First-principles data

ZnInAsSe in R3m
functional: DFT-HSE06
enthalpy of formation: -0.56 eV/atom

Ag3ScCl6 in R-3, neutral Sc vacancy, Sc-rich
functional: r2SCAN+rVV10
defect formation enthalpy ΔH_f: 8.77 eV

Ruddlesden-Popper Ba₂SnO₄ in I4/mmm, neutral Va_O defect, O-rich regime
functional: DFT-r2SCAN
defect formation enthalpy ΔH_f: 4.78 eV

ZnCr2O4 in Fd-3m
functional: DFT-r2SCAN
calculated direct band gap: 2.64 eV